Calculations on the band of the Al-C stretch of CH3 bonded to Al (mixed with the antisymmetric Al-O stretch of O bonded to two Al and C; one mode per cell) at the reacting site after the step O-SiMe3* + [AlMe2(OiPr)]2 → O-Al2Me3(OiPr)2* + SiMe4 (earlier: SiMe3(NMe2) binds at O-H and loses NMe2 as HNMe2) on (101)-oriented alpha-cristobalite SiO2 with 4.9 Q3 Si-OH surface sites per nm² (1.6 nm² surface cell) with PBEsol (remark: not checked against measurements; the product may have lower forms; less sure, as it couples to atoms that were held) yield an infrared intensity (per cell, field normal to the surface) of 1.5 km/mol.
With rev-vdW-DF2, we obtain for the band of the antisymmetric stretch of H bonded to Si and Sn (one mode per cell) at the reacting site after the step SnH4(g) → SnH3* + H* (at neighbouring atoms of two dimers in one row (bare Si and bare Ge)) on clean 2×1-reconstructed Si(001) surface (2.4 nm² surface cell) (remark: not checked against measurements; the product may have lower forms) an infrared intensity (per cell, field normal to the surface) of 76 km/mol.